Computed values

r2SCAN run on Fe4RhIr3 (space group Pmmm) finished: resistivity–mean free path product along the worst axis = 55.9 ×10⁻¹⁶ Ω m²
r2SCAN+rVV10 run on Y6GeSb3Se2 (space group C2/m) finished: resistivity–mean free path product along the worst axis = 40.0 ×10⁻¹⁶ Ω m²